DFT results

Compound & Symmetry & Case & Method & Remark & Result \\
\hline
SbBTe & R-3m & - & r2SCAN & doubtful: it includes the strain energy of another functional's geometry & formation energy 0.59 eV per atom \\
Sn$_{2}$TiSe$_{6}$ & - & freestanding sheet, strained +4% along both in-plane axes & PET-OMat-S (machine-learned potential) & - & energy relative to the unstrained cell 25.26 meV/atom; mean in-plane stress, positive in tension 2.212 N/m \\
PrAuAl$_{3}$ & I4mm & - & HSE06 & - & volume 20.3 Å³ per atom \\
monoclinic In$_{3}$MgSr$_{2}$ & Cm & - & MACE-MPA-0 (machine-learned potential) & - & volume 30.3 Å³ per atom \\